## Ru (10-10) surface, 14.1 Å thick film
PBE results
avg. NN distance rNN: 2.642 Å
film thickness t from the outermost nuclear positions: 12.36 Å
minimum interatomic distance: 2.618 Å

## AlN3ScY (11-20) surface (P3m1), 6.3 Å thick film
LDA results
avg. NN distance rNN: 1.992 Å
film thickness t from the outermost nuclear positions: 5.197 Å
minimum interatomic distance: 1.847 Å

## InAlNSb (P3m1), (11-20) surface, 7.8 Å film
PBEsol results
avg. NN distance rNN: 2.107 Å
film thickness t from the outermost nuclear positions: 7.391 Å
minimum interatomic distance: 1.800 Å

## Ag4Sb2Sr (10-10) surface (R-3m), 4.1 Å thick film
r2SCAN results
avg. NN distance rNN: 2.806 Å
film thickness t from the outermost nuclear positions: 4.344 Å
minimum interatomic distance: 2.676 Å

## beta-Co (001) surface, 10.4 Å thick film
PBEsol results
avg. NN distance rNN: 2.418 Å
film thickness t from the outermost nuclear positions: 8.572 Å
minimum interatomic distance: 2.406 Å

## Ga2SbAs (P4mm), sheet, 2 layers
PBE+D3(BJ) results
avg. NN distance rNN: 2.656 Å
thickness d from the bottommost to the topmost atom: 8.157 Å
average interlayer spacing: 4.835 Å

## Ir2Pd (I4/mmm), (100) surface, 5.5 Å film
PBE results
avg. NN distance rNN: 2.634 Å
film thickness t from the outermost nuclear positions: 3.958 Å
minimum interatomic distance: 2.600 Å

## ordered Hf0.5Ti0.5Si2 (010) surface (Amm2), 3.6 Å thick film
PBE results
avg. NN distance rNN: 2.435 Å
film thickness t from the outermost nuclear positions: 4.706 Å
minimum interatomic distance: 2.345 Å

## AsIn3NP (11-20) surface (P3m1), 4.0 Å thick film
PBEsol results
avg. NN distance rNN: 2.299 Å
film thickness t from the outermost nuclear positions: 2.955 Å
minimum interatomic distance: 2.063 Å

## B27 SiTi (100) surface, 9.8 Å thick film
PBE results
avg. NN distance rNN: 2.465 Å
film thickness t from the outermost nuclear positions: 8.170 Å
minimum interatomic distance: 2.387 Å

## AlCu2GaO4 (11-20) surface (P-3m1), 4.4 Å thick film
PBEsol results
avg. NN distance rNN: 1.817 Å
film thickness t from the outermost nuclear positions: 3.060 Å
minimum interatomic distance: 1.764 Å

## BrHgP (Cm), 2D sheet, 1 layer thick
PBE+D3(BJ) results
avg. NN distance rNN: 2.373 Å
thickness d from the bottommost to the topmost atom: 2.495 Å
lattice constant a: 4.420 Å

## MnCoPtNi, (110) film, about 8 Å thick (on the ordered crystal's own axes), with W for the outermost Mn
PBEsol results
avg. NN distance rNN: 2.446 Å
thickness d from the bottommost to the topmost atom: 6.487 Å
shortest interatomic distance between a substituted site and the remainder of the film: 2.376 Å

## Al2As2GaP (100) surface (I-4m2), 6.0 Å thick film
PBE results
avg. NN distance rNN: 2.420 Å
film thickness t from the outermost nuclear positions: 4.556 Å
minimum interatomic distance: 2.360 Å

## ordered Sc0.5Al0.5N (010) surface (Pmmn), 8.7 Å thick film
PBEsol results
avg. NN distance rNN: 2.079 Å
film thickness t from the outermost nuclear positions: 6.569 Å
minimum interatomic distance: 2.036 Å

## GaIn3SSe3 (Pm), 2D sheet, 1 layer thick
PBE+D3(BJ) results
avg. NN distance rNN: 2.540 Å
thickness d from the bottommost to the topmost atom: 5.285 Å
lattice constant a: 3.921 Å
b: 6.787 Å

## ordered Zr0.5Ti0.5N (110) surface (P4/mmm), 8.9 Å thick film
PBE results
avg. NN distance rNN: 2.118 Å
film thickness t from the outermost nuclear positions: 6.818 Å
minimum interatomic distance: 1.975 Å

## orthorhombic BCr (001) surface, 7.3 Å thick film
PBE results
remark: doubtful
avg. NN distance rNN: 1.940 Å
film thickness t from the outermost nuclear positions: 5.829 Å
minimum interatomic distance: 1.750 Å

## N3Sc2V (10-10) surface (P-3m1), 10.5 Å thick film
LDA results
avg. NN distance rNN: 2.031 Å
film thickness t from the outermost nuclear positions: 9.386 Å
minimum interatomic distance: 1.830 Å

## Pb4S5Sn (010) surface (Immm), 5.8 Å thick film
r2SCAN results
avg. NN distance rNN: 2.635 Å
film thickness t from the outermost nuclear positions: 2.988 Å
minimum interatomic distance: 2.554 Å

## HfSn2 (P6222), (0001) surface, 10.3 Å film
PBE results
avg. NN distance rNN: 2.955 Å
film thickness t from the outermost nuclear positions: 7.984 Å
minimum interatomic distance: 2.892 Å

## NbO4Ti (010) surface (Pnc2), 7.0 Å thick film
PBEsol results
avg. NN distance rNN: 1.861 Å
film thickness t from the outermost nuclear positions: 6.778 Å
minimum interatomic distance: 1.804 Å

## rock-salt MnO (Fm-3m), (001) surface, 8.9 Å film
PBE results
remark: not the ground state
avg. NN distance rNN: 2.223 Å
film thickness t from the outermost nuclear positions: 6.757 Å
minimum interatomic distance: 2.223 Å

## wurtzite ClLi (10-10) surface, 13.6 Å thick film
PBE results
avg. NN distance rNN: 2.340 Å
film thickness t from the outermost nuclear positions: 11.48 Å
minimum interatomic distance: 2.258 Å

## ordered W0.5Mo0.5Si2 (001) surface (I4_1/amd), 11.7 Å thick film
PBEsol results
avg. NN distance rNN: 2.548 Å
film thickness t from the outermost nuclear positions: 10.24 Å
minimum interatomic distance: 2.505 Å

## Ge2Si4W3 (010) surface (Fmm2), 6.9 Å thick film
PBE results
avg. NN distance rNN: 2.551 Å
film thickness t from the outermost nuclear positions: 5.162 Å
minimum interatomic distance: 2.495 Å

## L21 Cu2InLa (110) surface, 7.2 Å thick film
PBEsol results
avg. NN distance rNN: 2.776 Å
film thickness t from the outermost nuclear positions: 4.973 Å
minimum interatomic distance: 2.712 Å

## beta-AlNi (110) surface, 4.1 Å thick film
PBE results
avg. NN distance rNN: 2.483 Å
film thickness t from the outermost nuclear positions: 2.131 Å
minimum interatomic distance: 2.483 Å

## MoPt, film, in (001) orientation,, thickness ≈ 10 Å, indexed as {10-10} in the underlying hexagonal cell, Ag substituted for the outermost Pt
LDA results
avg. NN distance rNN: 2.686 Å
shortest interatomic distance between a substituted site and the remainder of the film: 2.792 Å

## TaMo3N4 (C2/m), (010) surface, 5.7 Å film
PBEsol results
avg. NN distance rNN: 2.037 Å
film thickness t from the outermost nuclear positions: 4.079 Å
minimum interatomic distance: 1.993 Å

## ordered InSe0.75S0.25 (Pmn2_1), 2D sheet, 1 layer thick
PBE+D3(BJ) results
avg. NN distance rNN: 2.616 Å
thickness d from the bottommost to the topmost atom: 5.435 Å
lattice constant a: 3.989 Å
b: 6.901 Å

## rh-In2O3 (0001) surface, 9.7 Å thick film
r2SCAN results
avg. NN distance rNN: 2.081 Å
film thickness t from the outermost nuclear positions: 7.532 Å
minimum interatomic distance: 1.991 Å